* δ-TaNO, (110) face, 9.7 Å thick film: HSEsol+SOC (remark: doubtful: it includes the strain energy of another functional's geometry) surface formation energy 1.97 J m⁻²
* Al5B2P2As5 [R3m, No. 160], Si_{Al} (site 2 of 5), site fraction 1/15: r²SCAN energy of substitution 1.78 eV
* MnFe8 [I4/mmm, No. 139]: PBEsol+DMFT largest long-lived d-shell local moment in the paramagnetic state 1.748 Bohr magnetons, largest instantaneous d-shell magnetic moment 2.593 Bohr magnetons
* TiVW [P4/nmm, No. 129], (100) face, 9.3 Å thick film: r²SCAN N(E) within ~0.2 eV of E_F 1.084 states/eV per atom
* InGaS2Se [Cm, No. 8], Br_{S} (next to 1 Ga and 2 In), site fraction 1/12: r²SCAN energy of substitution 1.47 eV
* InClBr2 [C2, No. 5]: r2SCAN+D3(BJ) cell volume per atom 29.9 Å^3/atom
* Hf2CSe [R3m, No. 160]: r²SCAN N(E) within ~0.2 eV of E_F 0.121 states/eV per atom
* Mn2Fe5Co [I4mm]: r²SCAN magnetic moment 2.77 Bohr magnetons per atom
* Nb6NiAu [Pm-3, No. 200], Co_{Ni}, site fraction 1/4: MS-PBEl (remark: doubtful: it includes the strain energy of another functional's geometry) energy of substitution 0.11 eV
* BiSbSeTe2 [R3m, No. 160]: rSCAN electron band mass 0.13 m0
* Ta2Rh3 [Fdd2, No. 43], O_{i}⁰, supercell size: 30 atoms, chemical potential limit: Rh-rich: GGA-PBEsol formation energy -1.53 eV
* Sn2Ge5Si [Cm], neutral Si-on-Sn antisite (next to 1 Ge, 2 Si and 1 Sn), 32-atom cell: r²SCAN N(E) within ~0.4 eV of E_F 0.039 states/eV per atom
* Ba2InO3Br [P4/nmm, No. 129], (100) face, 10.6 Å thick film: r2SCAN+D3(BJ)+SOC E_vac − E_CBM 2.86 eV
* MoOI3Cl [Cm, No. 8]: rev-vdW-DF2 mean nearest-neighbour (NN) separation for chlorine 2.335 Å, mean nearest-neighbour (NN) separation for iodine 2.722 Å
* Ni4PdGa3 [P4/mmm]: r²SCAN cell volume per atom 12.1 Å^3/atom
* SrCa3Rh2Ag2N2 [Fmmm, No. 69]: HSE bulk modulus B_0 74 GPa